Calculated properties

NaAg2Mg2Ga3S8 in P2 / HSE06 / calculated smallest valence-to-conduction band separation at the same k-point 2.82 eV / calculated SOC-corrected band gap 2.75 eV / calculated density 3.48 g cm⁻³ / decomposition energy ΔE_d (compound minus competing phases) 39 meV atom⁻¹
Ga2ZrO5 in #63 / r²SCAN / calculated density 5.34 g cm⁻³ / decomposition energy ΔE_d (compound minus competing phases) 98 meV atom⁻¹ / atomization energy per atom 5.81 eV atom⁻¹
In24GeBi22Te in #115 / r2SCAN+rVV10 / magnetic moment per atom 0.00 μB/atom
Co8Ir15Zn9 in #187 / r²SCAN / formation enthalpy -0.10 eV atom⁻¹